| Compound | Symmetry | Case | Method | Remark | Defect formation energy [eV] |
|---|---|---|---|---|---|
| CoNiGe4 | R-3m | neutral Ge-on-Co antisite, 24-atom cell, from the pure elements | PET-OMat-S (machine-learned potential) | - | 2.1 |
| WMo3S8 | Pmm2 | neutral point defect Va_{S} (site 4 of 4), 24-atom cell, μ_i = μ_i(pure element) | optB86b-vdW | doubtful: it includes the strain energy of another functional's geometry | 3.2 |